Calculated properties

Compound & Space group & Case & Theory & Remark & Result \\
\hline
MgScGa & F$\bar{4}$3m, cubic & (110) face, 9.0 Å thick film & HSE06 & - & electron affinity 3.70 eV \\
NiPS & Pca2$_{1}$, orthorhombic & - & BEEF-vdW & doubtful: it includes the strain energy of another functional's geometry & formation energy -0.34 eV/atom \\
TaMo$_{4}$CN$_{4}$ & P3m1, trigonal & neutral Mo vacancy (site 4 of 4), calculated in a cell of 40 atoms & vdW-DF3-opt2 & - & density of states within about 0.4 eV of the Fermi level 0.437 states/eV per atom \\
Ag$_{3}$CuCo$_{2}$Sn$_{2}$ & R$\bar{3}$m, rhombohedral & - & r²SCAN & doubtful & spin polarisation near the Fermi level -34.20 %; largest spin moment on one atom 1.325 μB \\
In$_{6}$Ga$_{2}$PtO$_{8}$ & Fm$\bar{3}$m, cubic & - & SG4 & - & calculated widest gap near the Fermi level 0.633 eV; calculated gap between filled and empty levels 0.633 eV \\
AgCrTiS$_{4}$ & P2, monoclinic & vanadium incorporated on the Ti sublattice (site 2 of 2), 1 in every 4 substituted & HSEsol & - & calculated widest gap near the Fermi level 0.684 eV; calculated gap between filled and empty levels 0.684 eV; net spin moment of the cell 13 μB; largest spin moment on one atom 2.897 μB \\
BeCdSe$_{2}$ & I$\bar{4}$2d, tetragonal & - & PBEsol & - & formation energy -0.66 eV/atom \\
Ba3MgO & Pm-3m & neutral Mg vacancy, 40-atom cell, from the pure elements & r²SCAN & doubtful: it includes the strain energy of another functional's geometry & formation energy 0.70 eV \\
CdZn$_{5}$S$_{5}$Se & Cm, monoclinic & - & DD-PBE0 & - & calculated widest gap near the Fermi level 2.489 eV; calculated gap between filled and empty levels 2.489 eV \\
KCrS2 & P-3m1 & (11-20) surface, 5.4 Å film & PBEsol & - & net magnetic moment 0.52 μB/atom \\
V$_{6}$W$_{5}$Mo & Immm, orthorhombic & - & PET-MAD-S 1.6 (machine-learned potential) & without LO-TO splitting & highest zone-center phonon frequency 284 cm-1 \\
NpIr$_{2}$Si$_{2}$ & P4/nmm, tetragonal & neutral Ir-on-Np antisite defect, calculated in a cell of 40 atoms & PBEsol & not the ground state & mean outward shift of the defect site's first shell of neighbours -0.044 Å; largest shift of a host atom 0.195 Å \\